Calculated properties

cristobalite-type BAsO<sub>4</sub> (space group #82) by MACE-MPA-0 (machine-learned potential) -> arithmetic mean of the Voigt and Reuss shear moduli 41.08 GPa, Young's modulus (Voigt–Reuss–Hill average) 95.22 GPa, stiffness matrix element C11 104.3 GPa, stiffness matrix element C12 -15.12 GPa, stiffness matrix element C13 38.35 GPa, stiffness matrix element C33 108.8 GPa
simple cubic Bi (space group #221) by PBE (remark: doubtful) -> average v<sub>F</sub> 16.47 10⁵ m/s
hexagonal Ga<sub>3</sub>Cr<sub>2</sub>Y (space group #191) by PBE -> theoretical k-mesh bandgap (can be wider than the actual bandgap, values under 0.1 eV given as 0) 0.00 eV
Na6AsPO8 (space group P23), at 5 GPa by PBE (remark: doubtful: the cell isn't fully relaxed) -> atomic volume 13.0 Å³ per atom